Calculated properties

r2SCAN+rVV10 run on rhombohedral Bi2Se3, nanosheet, 2-layer finished: electron affinity = 5.07 eV
HSE03 run on KC (Immm), (100) surface, 9.3 Å film finished: electron affinity = 0.92 eV
PBEsol run on Si, (111)-oriented surface, hydrogen-terminated film, 15.7 Å thick finished: electron affinity = 3.92 eV
LDA run on Mg2O3Zn (Immm, no. 71), (010)-oriented surface, 8.5 Å thick finished: electron affinity = 2.92 eV
PBE run on LiSbSe2 (Cm, no. 8), (010)-oriented surface, 8.6 Å thick finished: electron affinity = 4.52 eV
PBE run on ordered Ga0.4Al0.6As (R3m, no. 160), (11-20)-oriented surface, 8.1 Å thick finished: electron affinity = 4.09 eV
SCAN run on BiSb3Se2Te4, Ti incorporated on the Sb sublattice (site 2 of 3) in a sheet, 1 out of 6 (remark: doubtful) finished: electron affinity = 4.53 eV
SCAN run on ordered PbS0.5Se0.5 (R-3m, no. 166), (11-20)-oriented surface, 10.8 Å thick finished: electron affinity = 4.38 eV
PBE+D3(BJ) run on Bi2Te3 (R-3m, no. 166), nanosheet, 1L nanosheet finished: electron affinity = 4.31 eV; vs measured: Bi2Te3 (R-3m): electron affinity 5.2 eV
r2SCAN run on hexagonal diamond Sn, (10-10)-oriented surface, hydrogen-terminated film, 11.9 Å thick finished: electron affinity = 3.97 eV
PBE run on NbO4Sc (I4_1/a, no. 88), (001)-oriented surface, 8.0 Å thick finished: electron affinity = 4.26 eV
PBE+D3(BJ) run on ordered Cd0.5Zn0.5Cl2 (C2/m, no. 12), nanosheet, 2-layer finished: electron affinity = 3.92 eV
rev-vdW-DF2 run on RuTe2, (010) film, about 13 Å thick, with S for the outermost Te finished: electron affinity = 5.03 eV
r2SCAN run on B1 OSr, (110)-oriented surface, 5.4 Å thick finished: electron affinity = 1.44 eV; vs measured: OSr (Fm-3m): electron affinity 1 eV
PBE0@PBE run on NbO4Y (P2_1, no. 4), (100)-oriented surface, 5.2 Å thick finished: electron affinity = 3.09 eV
HSE06 run on ordered MgS0.5Se0.5 (P3m1, no. 156), (11-20)-oriented surface, 10.3 Å thick finished: electron affinity = 3.00 eV
rVV10 run on OPb (P4/nmm, no. 129), nanosheet, 4-layer finished: electron affinity = 2.95 eV
r2SCAN run on Br4Pa (I4_1/amd, no. 141), (101)-oriented surface, 11.8 Å thick (remark: doubtful: the cells may differ in a second way, such as a distortion that only some of them made, so their differences needn't come from the stated change) finished: electron affinity = 4.81 eV
LAK run on Pb3Se2Te (Immm, no. 71), (100)-oriented surface, 8.9 Å thick finished: electron affinity = 3.60 eV
PBEsol+D3(BJ) run on InTe (R3m), sheet, 3 layers (remark: doubtful) finished: electron affinity = 4.20 eV
r2SCAN run on AsO6PbSb (P312, no. 149), (11-20)-oriented surface, 5.2 Å thick finished: electron affinity = 3.39 eV
PBEsol run on beta-As2BaZn2, (101)-oriented surface, 11.7 Å thick finished: electron affinity = 4.11 eV
HSE06 run on HfSSe, nanosheet finished: electron affinity = 4.73 eV
vdW-DF-cx run on ZrO2 (Pca21), (100) surface, 10.5 Å film finished: electron affinity = 3.61 eV; vs measured: ZrO2 (phase not stated): electron affinity 2.07 eV